Computed values

1. β-ZrF₄(100) bearing one additional ZrF₄ unit, reaction Zr(CH3)* + F* + CH4(g) → Zr(CH3)2* + HF(g) at the added Zr atom (originally bonded to 6 F), 1.54 nm² cell: HSE06-D3(BJ)//r2SCAN+rVV10 (remark: not checked against measurements) reaction energy ΔE for taking up the ligand 2.45 eV
2. two-atom system of uncharged Cl and Pb in free space, lowest electronic state found, spin-unrestricted: scalar-relativistic r2SCAN number of unpaired electrons (nα − nβ) at r = 0.3 Å 1, number of unpaired electrons (nα − nβ) at r = 0.35 Å 1, number of unpaired electrons (nα − nβ) at r = 0.4 Å 1, number of unpaired electrons (nα − nβ) at r = 0.45 Å 1, number of unpaired electrons (nα − nβ) at r = 0.5 Å 3, number of unpaired electrons (nα − nβ) at r = 0.6 Å 3
3. AlN (wurtzite), In content 8.33% of all cation sites, In in alternate (0001) layers only, stress-free, Al44In4N48 cell: LDA (remark: the same calculation in r2SCAN+rVV10 missed its lab check) ε∞ (E ⊥ c) 4.66, electronic dielectric constant along [0001] 4.88
4. (2×2)-O_fcc/Ir(111) at θ_O = 0.25, C atom (in CH3AlCl; bonded to 3 H and Al, and to Ir of the surface) of reacted AlMe2Cl (split into CH3AlCl (on Ir and O) and CH3 (on O)), coverage 0.98 per nm²: r2SCAN ΔSCF on r2SCAN+rVV10 geometries (remark: its lab check passed, but had no case like this; other products may be lower) EB(C 1s) (EF = 0, calibrated to one experimental line) 283.53 eV
5. a-In–Ga–Zn–O with cation ratio In:Ga:Zn = 3:1:2, O atom (of a hydroxyl; neighbours In at 2.13 Å (which has 5 O), In at 2.16 Å (6 O); H at 0.973 Å; 0.97 Å from the defect) at interstitial H (charge +1; as a hydroxyl; nearest metals In at 2.6 Å, In at 2.7 Å, Ga at 2.9 Å, In at 3.0 Å and Ga at 3.1 Å): r²SCAN (remark: not checked against measurements; a learned potential made the glass; without the cell's charged background, about 0.2 eV higher per unit of positive charge; with the core hole its sign may differ) initial-state O 1s core-level binding energy shift relative to the O average in the defect-free film 0.98 eV, initial-state O 1s core-level shift (CLS) from the same atom's binding energy in the pristine structure 1.41 eV
6. w-indium nitride, Zn_In center, charge -1: PBEsol (remark: the host's gap nearly or wholly closes in this functional) on-site force constant of Zn along the softest direction 7.8 eV/Å², intermediate principal on-site spring constant k_mid of zinc 7.8 eV/Å², on-site spring constant k_max of zinc in the direction of greatest stiffness 8.0 eV/Å²
7. quartz (silica) (P3₂21, trigonal), P_O center, charge +1, spin 1, about C1 symmetry, nucleus: Si with 3 O at 1.59 Å and 1 P at 2.23 Å, 2.23 Å from the atom with the most spin: HSE06 (remark: the ground state is unsure; the isotropic part lacks core polarization) isotropic part of the ²⁹Si hyperfine tensor -11.2 MHz, ²⁹Si dipolar hyperfine coupling T (A∥ = a_iso + 2T) -2.22 MHz
8. amorphous In-Ga-Zn oxide (In:Ga:Zn = 1:3:2), Ga atom (bonded to 4 O; 3.67 Å from the defect) at an O vacancy holding one H (charge +1; as H on metal; the missing O was bonded to 2 In, 1 Ga and 1 Zn; nearest metals In at 2.1 Å, In at 2.2 Å, Ga at 2.2 Å, Zn at 2.6 Å and Zn at 3.6 Å): r²SCAN (remark: such values missed their lab check; a learned potential made the glass) C_Q(⁷¹Ga) 10.9 MHz, quadrupolar asymmetry parameter ηQ 0.77